DFT results

* CaF2-type CoSi$_{2}$, (111) face, 6.1 Å slab: DFT-PBEsol surface energy 1.6 J/m²
* orthorhombic HfGeO$_{4}$ (space group Cmmm, no. 65), (100) face, 9.8 Å slab: CHGNet 0.3.0+D3(BJ) (machine-learned potential) surface energy 1.1 J/m²
* rhombohedral CoAg (space group R$\bar{3}$m, no. 166), (11$\bar{2}$0) face, 4.0 Å slab: EAM (force field) surface energy 1.4 J/m²
* trigonal In$_{2}$CS (space group P3m1, no. 156), (11$\bar{2}$0) face, 7.6 Å slab: rSCAN (remark: doubtful: it includes the strain energy of another functional's geometry) surface energy 0.8 J/m²
* ZrTe (space group P-6m2), (11-20) surface, 15.2 Å film: PET-OMAD-S (machine-learned potential) surface energy 1.1 J/m²
* trigonal MgCdZnO$_{3}$ (space group P3m1, no. 156), (11$\bar{2}$0) face, 8.4 Å slab: MACE-MPA-0+D3(BJ) (machine-learned potential) surface energy 1.2 J/m²
* β-Sn$_{3}$N$_{4}$, (0001) face, 6.9 Å slab: DFT-PBE (remark: doubtful: it includes the strain energy of another functional's geometry) surface energy 1.3 J/m²
* beta1-NiZn, (110) face, 11.5 Å slab: DFT-PBE surface energy 1.6 J/m²